Calculated properties

r2SCAN+rVV10 run on a free-standing (101) film of 8 cation layers cut from polar orthorhombic (Pca21) HfO2, polar axis c, with 1 HCl taken up on each face per 36 Å² cell (remark: not checked against measurements; it may have no barrier to the lower form; sensitive to the arrangement of H; only metastable; the k-mesh can miss a band edge) finished: electron affinity of the P+ face measured from the bulk E_C = 2.12 eV, depth of the bulk conduction band minimum below the vacuum level of the negative polar face = 4.43 eV
r2SCAN+rVV10 run on substrate-free ZrO2 film 8 cation layers thick, cut parallel to the (001) plane of the monoclinic P21/c crystal, in-plane lattice relaxed, with areas as cut, bare (remark: not checked against measurements; the k-mesh can miss a band edge) finished: mean electron affinity χ of the two faces, referenced to the bulk conduction band minimum = 3.67 eV